First-principles data

[BLYP+D3] Cd3S2Se(010) surface in No. 9, d_slab = 10.9 Å: theoretical band gap Eg = 1.5 eV
[HSE06] Co4Zn(100) surface in No. 87, d_slab = 8.3 Å: theoretical band gap Eg = 0.0 eV
[r2SCANh] ordered Ba3Hf0.5Zr1.5O7 in No. 38: theoretical band gap Eg = 4.6 eV
[HSE06] ordered Mg0.5Cd0.5S0.25Te0.75(010) surface in No. 8, d_slab = 8.9 Å: theoretical band gap Eg = 2.8 eV
[LDA] ordered K0.5Li0.5CuCl2(001) surface in No. 23, d_slab = 4.0 Å: theoretical band gap Eg = 3.0 eV
[HSEsol] In3NPSb in No. 8: theoretical band gap Eg = 0.0 eV
[HSE06] FeSc5(100) surface in No. 12, d_slab = 10.2 Å: theoretical band gap Eg = 0.0 eV
[HISS] Sc6S5 in C2/m, (110) surface, 5.2 Å film: theoretical band gap Eg = 0.0 eV
[PBEsol] CaPuO4 in R-3m (remark: doubtful): theoretical band gap Eg = 0.0 eV
[HISS+SOC] ordered In0.5Al0.5As0.5Sb0.5(11-20) surface in No. 156, d_slab = 4.3 Å: theoretical band gap Eg = 2.3 eV
[BEEF-vdW] PPd2(111) surface in No. 225, d_slab = 19.6 Å: theoretical band gap Eg = 0.0 eV
[HSE06] AuPt2Sn4, (0001)-oriented film, ≈9-Å-thick layer, indices in the ordered crystal's lattice basis: theoretical band gap Eg = 0.0 eV
[HSE06] ordered InP0.2As0.8(100) surface in No. 139, d_slab = 4.0 Å: theoretical band gap Eg = 0.0 eV
[HSE06] In4PdY5(110) surface in No. 123, d_slab = 5.0 Å: theoretical band gap Eg = 0.0 eV
[HISS] Cu8P in No. 139: theoretical band gap Eg = 0.0 eV
[PBEsol] MgPd4ScSn2 in No. 166: theoretical band gap Eg = 0.0 eV
[v2-sregTM] MoTi(010) surface in No. 59, d_slab = 7.9 Å: theoretical band gap Eg = 0.0 eV
[HSE06] yttrium orthoniobate(010) surface in No. 13, d_slab = 16.2 Å: theoretical band gap Eg = 4.7 eV; vs expt.: bulk YNbO4 (C2/c): optical gap = 4.4 eV (luminescence excitation spectrum)
[PBEsol] GePtS(110) surface in No. 29, d_slab = 8.3 Å: theoretical band gap Eg = 0.0 eV
[HSE06] AsFSrZn, (100)-oriented film, ≈8-Å-thick layer: theoretical band gap Eg = 1.8 eV
[HSE06] ordered AlP0.25Sb0.75 in No. 8: theoretical band gap Eg = 0.9 eV
[r²SCAN] Rh8Ru, (100)-oriented film, ≈8-Å-thick layer, film plane {110} in the underlying cubic frame: theoretical band gap Eg = 0.0 eV
[r²SCAN] strontium monoxide(10-11) surface in No. 194, d_slab = 11.9 Å: theoretical band gap Eg = 2.2 eV; vs expt.: bulk SrO (Fm-3m): band gap = 5.8 eV
[HSE06] Mo4W5(100) surface in No. 12, d_slab = 9.4 Å: theoretical band gap Eg = 0.0 eV
[HSE06] InNTi2 in No. 160: theoretical band gap Eg = 0.0 eV; vs expt.: InNTi2 (Cr2AlC type, P63/mmc): band gap = 0 eV (a metal, no gap)
[HSE06] CrN5Nb4(100) surface in No. 87, d_slab = 13.7 Å: theoretical band gap Eg = 0.0 eV
[SOGGA] WMo2S4Te2 in Cm, sheet, 1 layer: theoretical band gap Eg = 1.5 eV
[mBEEF] InSe3Sn in No. 162: theoretical band gap Eg = 0.7 eV
[HSE06] PtSbSe in Pmn21, (010) surface, 10.3 Å film: theoretical band gap Eg = 0.0 eV
[r²SCAN] B2Co2Nb in No. 36: theoretical band gap Eg = 0.0 eV
[HISS] AgPdSn4 in No. 123: theoretical band gap Eg = 0.0 eV
[SCAN+rVV10] ordered In0.8Ga0.2As0.4Sb0.6 in No. 44: theoretical band gap Eg = 0.0 eV